Calculations on B2AsP in Cm, #8 with HSE06 (remark: doubtful: it includes the strain energy of another functional's geometry) yield an energy of mixing ΔE_mix (reference states: BP and BAs, both in space group P63mc) of 16.25 meV/atom.
Calculations on B4AsP3 in Cm, #8 with RPA@r2SCAN yield an energy of mixing ΔE_mix (reference states: BP and BAs, both in space group P63mc) of 15.01 meV/atom.
Calculations on B4As3P in Cm, #8 with r2SCAN+D3(BJ) (remark: doubtful: it includes the strain energy of another functional's geometry) yield an energy of mixing ΔE_mix (reference states: BP and BAs, both in space group P63mc) of 13.07 meV/atom.